Calculated properties

Q: What does transition-state theory on r2SCAN+rVV10 give for the reaction Hf(NMe2)4 → C8H23HfN4* + H* (by C-H scission; Hf(NMe2)4 = tetrakis(dimethylamido)hafnium) at a full inhibitor layer of butanethiol (bound by BuSH → C4H9S* + ½ H2; 5.9 per nm²), less one molecule per cell, on pristine Cu(100) (surface cell area 1.01 nm², p = 10 Pa) (remark: not checked against measurements; a higher saddle may lie on the way; a product has no bond to the surface, and might desorb; the reference layer relaxed to a lower form; with estimated vibrations)?
A: The log10 of the net turnover frequency in s⁻¹ at 150 °C, neglecting competing reactions is -35.0, the log10 of the net turnover frequency in s⁻¹ at 250 °C, neglecting competing reactions is -29.3 and the log10 of the net turnover frequency in s⁻¹ at 350 °C, neglecting competing reactions is -25.5.

Task: estimate the transition-state theory on ωB97M-V//r2SCAN+rVV10 result for the reaction HfCl4 → HfCl3* + Cl* at a full inhibitor layer of butanethiol (bound by BuSH + OH* → C4H9S* + H2O; 5.8 per nm²), less one molecule per cell, on hydroxylated hexagonal La2O3(0001), with 10.0 OH per nm² (1.20 nm² cell, gas at 10 Pa) (remark: not checked against measurements; from a constrained structure, not a true saddle; other bonds change too; the inhibitors move aside, over an unknown barrier; the product can fall back, so it assumes a further step that takes 1 s; the slab has a lower form; the surface has many forms, and lower ones may exist; the top may be a constrained point on the way into the layer; with estimated vibrations).
Answer: log10 of the net turnover frequency in s⁻¹ at 150 °C, neglecting competing reactions 1.4, log10 of the net turnover frequency in s⁻¹ at 250 °C, neglecting competing reactions -0.2 and log10 of the net turnover frequency in s⁻¹ at 350 °C, neglecting competing reactions -2.3

Q: What does transition-state theory on optB88-vdW//r2SCAN+rVV10 give for the reaction N-H* + MoO2Cl2 → N-MoO2Cl* + HCl at a full inhibitor layer of octylphosphonic acid (bound by OctPO3H2 + NH2* → PC8H18O3* + NH3; 4.3 per nm²) on amorphous Si3N4 with surface densities of 4.3 NH2 and 4.3 NH per nm² (surface cell area 1.16 nm², p = 10 Pa) (remark: not checked against measurements; from a constrained structure, not a true saddle; its edge-sharing tetrahedra may be unusually reactive; one patch of a glass that a learned potential made; other bonds change too; the slab has a lower form; the true top may be higher; with estimated vibrations)?
A: The log10 of the net turnover frequency in s⁻¹ at 250 °C, neglecting competing reactions is -15.4, the log10 of the net turnover frequency in s⁻¹ at 400 °C, neglecting competing reactions is -12.0 and the log10 of the net turnover frequency in s⁻¹ at 550 °C, neglecting competing reactions is -9.8.

Q: What does transition-state theory on optB88-vdW//r2SCAN+rVV10 give for the reaction Co(CO)3(NO) → Co(CO)2(NO)* + CO at a full inhibitor layer of (dimethylamino)trimethylsilane (bound by SiMe3(NMe2) + H* → SiC3H9* + C2H7N; 0.7 per nm²) on methylated amorphous SiO2 (a model of SiOCH), with 2.8 Si-CH3 and 1.4 OH per nm² (1.45 nm² cell, gas at 10 Pa) (remark: not checked against measurements; from a constrained structure, not a true saddle; one patch of a glass that a learned potential made; the slab may have a lower form; with estimated vibrations)?
A: The log10 of the net turnover frequency in s⁻¹ at 150 °C, neglecting competing reactions is -8.0, the log10 of the net turnover frequency in s⁻¹ at 250 °C, neglecting competing reactions is -6.4 and the log10 of the net turnover frequency in s⁻¹ at 350 °C, neglecting competing reactions is -5.3.

Task: estimate the transition-state theory on HSE06-D3(BJ)//r2SCAN+rVV10 result for the reaction MoH2(C5H5)* + H2 → MoH3* + CpH on AlN(0001), with NH2 on three in four of the top Al atoms and NH3 on the rest, carrying the product of N-H* + MoCp2H2 → N-MoH2(C5H5)* + CpH (1.00 nm² cell, gas at 10 Pa) (remark: not checked against measurements; a higher saddle may lie on the way; a spin crossing wasn't calculated; the polar slab has an unscreened field; the precursor's own reaction is doubtful; the product can fall back, so it assumes a further step that takes 1 s).
Answer: log10 of the net turnover frequency in s⁻¹ at 150 °C, neglecting competing reactions -13.7, log10 of the net turnover frequency in s⁻¹ at 250 °C, neglecting competing reactions -10.9, log10 of the net turnover frequency in s⁻¹ at 350 °C, neglecting competing reactions -8.7 and log10 of the net turnover frequency in s⁻¹ at 450 °C, neglecting competing reactions -7.2

Q: What does transition-state theory on optB88-vdW//r2SCAN+rVV10 give for the reaction [C4H3S]* + Mo(CO)6 → [C4H3S]Mo(CO)5* + CO at a full inhibitor layer of thiophene (bound by thiophene → C4H3S* + ½ H2; 3.9 per nm²), less one molecule per cell, on bare TiN(100) (1.78 nm² cell, gas at 10 Pa) (remark: not checked against measurements; from a constrained structure, not a true saddle; with estimated vibrations)?
A: The log10 of the net turnover frequency in s⁻¹ at 150 °C, neglecting competing reactions is -10.6, the log10 of the net turnover frequency in s⁻¹ at 250 °C, neglecting competing reactions is -9.0 and the log10 of the net turnover frequency in s⁻¹ at 350 °C, neglecting competing reactions is -7.8.

Task: estimate the transition-state theory on rev-vdW-DF2//r2SCAN+rVV10 result for the reaction MoF6 → MoF5* + F* at a full inhibitor layer of ethanol (bound by EtOH + OH* → C2H5O* + H2O; 5.4 per nm²), less one molecule per cell, on amorphous Al2O3 with 7.2 OH/nm² (surface cell area 1.11 nm², p = 10 Pa) (remark: not checked against measurements; one patch of a glass that a learned potential made; other bonds change too; the inhibitors move aside, over an unknown barrier; the product can fall back, so it assumes a further step that takes 1 s; the slab has a lower form; with estimated vibrations).
Answer: log10 of the net turnover frequency in s⁻¹ at 250 °C, neglecting competing reactions -8.7

Q: What does transition-state theory on optB88-vdW//r2SCAN+rVV10 give for the reaction [C7H7N]H* + Ru(EtCp)2 → [C7H7N]Ru(EtCp)* + EtCpH (Ru(EtCp)2 = bis(ethylcyclopentadienyl)ruthenium) at a full inhibitor layer of p-toluidine (bound by toluidine → C7H8N* + ½ H2; 1.9 per nm²) on pristine Ru(0001) (surface cell area 1.57 nm², p = 10 Pa) (remark: not checked against measurements; with estimated vibrations)?
A: The log10 of the net turnover frequency in s⁻¹ at 150 °C, neglecting competing reactions is -19.8, the log10 of the net turnover frequency in s⁻¹ at 250 °C, neglecting competing reactions is -16.3 and the log10 of the net turnover frequency in s⁻¹ at 350 °C, neglecting competing reactions is -13.9.